DFT-r2SCAN gives MgIr2Si2 (I4/mmm, #139) an interband ε2 (0.5 eV) of 13, an interband ε2 (0.75 eV) of 19, an interband ε2 (1 eV) of 17, an interband ε2 (1.25 eV) of 20, an interband ε2 (1.5 eV) of 16 and an interband ε2 (2 eV) of 15.
DFT-r2SCAN gives Sc2HfP (Cmcm, #63) an interband ε2 (3 eV) of 11 and an interband ε2 (5 eV) of 8.5.
DFT-r2SCAN predicts that LaPt4Bi (F-43m, #216) has an interband ε2 (0.5 eV) of 73, an interband ε2 (0.75 eV) of 67, an interband ε2 (1 eV) of 67, an interband ε2 (1.25 eV) of 22, an interband ε2 (1.5 eV) of 19 and an interband ε2 (2 eV) of 21.
r2SCAN+rVV10 gives K2Sc2Sb2S (I4/mmm, #139) an interband ε2 (0.5 eV) of 1.8, an interband ε2 (0.75 eV) of 2.2, an interband ε2 (1 eV) of 3.5, an interband ε2 (1.25 eV) of 5.8, an interband ε2 (1.5 eV) of 8.0 and an interband ε2 (2 eV) of 6.5.
DFT-r2SCAN predicts that CuPd3Se6 (R3, #146) has an interband ε2 (3 eV) of 8.7 and an interband ε2 (5 eV) of 3.0.
DFT-r2SCAN gives Sc3Mg13 (Amm2, #38) an interband ε2 (0.5 eV) of 129, an interband ε2 (0.75 eV) of 79, an interband ε2 (1 eV) of 49, an interband ε2 (1.25 eV) of 35, an interband ε2 (1.5 eV) of 25 and an interband ε2 (2 eV) of 16.
DFT-r2SCAN gives Mg6RhPd5 (Cmmm, #65) an interband ε2 (0.5 eV) of 75, an interband ε2 (0.75 eV) of 33, an interband ε2 (1 eV) of 21, an interband ε2 (1.25 eV) of 17, an interband ε2 (1.5 eV) of 15 and an interband ε2 (2 eV) of 13.
DFT-r2SCAN gives Ti3C2 (C2/m, #12) an interband ε2 (0.5 eV) of 22, an interband ε2 (0.75 eV) of 22, an interband ε2 (1 eV) of 24, an interband ε2 (1.25 eV) of 23, an interband ε2 (1.5 eV) of 22 and an interband ε2 (2 eV) of 15.